{"formula": "FrAtBr2", "sg": "R-3m", "xc": "r2SCAN", "r2SCAN gap without SOC [eV]": 1.95}
{"formula": "C18H14Cl2N2Zn", "sg": "P-1", "xc": "r2SCAN", "r2SCAN gap without SOC [eV]": 3.00}
{"formula": "C7H5NSSe", "sg": "P21/c", "xc": "r2SCAN", "r2SCAN gap without SOC [eV]": 2.64}
{"formula": "ordered Cs0.5Na0.5ClO3", "sg": "C2/c", "xc": "r2SCAN", "r2SCAN gap without SOC [eV]": 5.81}
{"formula": "C44H32", "sg": "P-1", "xc": "r2SCAN", "r2SCAN gap without SOC [eV]": 1.04}
{"formula": "C6H18I4N2Pb", "sg": "P21/c", "xc": "r2SCAN", "r2SCAN gap without SOC [eV]": 2.52}
{"formula": "C8H16N2O4", "sg": "P21/c", "xc": "r2SCAN", "r2SCAN gap without SOC [eV]": 5.20}
{"formula": "potassium tetrachloroplumbate(II) (K2PbCl4)", "sg": "Pbam", "xc": "r2SCAN", "r2SCAN gap without SOC [eV]": 3.71}
{"formula": "LiCu3O2", "sg": "Ibam", "xc": "r2SCAN", "r2SCAN gap without SOC [eV]": 0.94}
{"formula": "Li10B14O25Br2", "sg": "F23", "xc": "r2SCAN", "r2SCAN gap without SOC [eV]": 6.86}
{"formula": "CsAuS", "sg": "Cmcm", "xc": "r2SCAN", "r2SCAN gap without SOC [eV]": 2.17}
{"formula": "YGaSe2", "sg": "R-3m", "xc": "r2SCAN", "r2SCAN gap without SOC [eV]": 0.63}
{"formula": "In2GeS4", "sg": "C2/m", "xc": "r2SCAN", "r2SCAN gap without SOC [eV]": 0.77}
{"formula": "ScIBr2", "sg": "C2/m", "xc": "r2SCAN", "r2SCAN gap without SOC [eV]": 2.74}
{"formula": "CdScF5", "sg": "C2/c", "xc": "r2SCAN", "r2SCAN gap without SOC [eV]": 5.79}
{"formula": "BaGeN2", "sg": "I-42d", "xc": "r2SCAN", "r2SCAN gap without SOC [eV]": 2.94}
{"formula": "CoGa(BO3)2", "sg": "R-3", "xc": "r2SCAN", "r2SCAN gap without SOC [eV]": 2.16}
{"formula": "HgIn2Te2Se2", "sg": "P1", "xc": "r2SCAN", "r2SCAN gap without SOC [eV]": 0.92}
{"formula": "glaserite-type K1.5Na0.5MoO4", "sg": "P-3m1", "xc": "r2SCAN", "r2SCAN gap without SOC [eV]": 4.97}
{"formula": "Tl4S3", "sg": "P21/c", "xc": "r2SCAN", "r2SCAN gap without SOC [eV]": 1.03}
{"formula": "C9H12N2O2S", "sg": "P21", "xc": "r2SCAN", "r2SCAN gap without SOC [eV]": 4.41}
{"formula": "Cs2PbCl2F2", "sg": "I4/mmm", "xc": "r2SCAN", "r2SCAN gap without SOC [eV]": 3.74}
{"formula": "SrSnS2", "sg": "Pmn21", "xc": "r2SCAN", "r2SCAN gap without SOC [eV]": 0.86}
{"formula": "AgBi2Se3F", "sg": "P21/m", "xc": "r2SCAN", "r2SCAN gap without SOC [eV]": 0.94}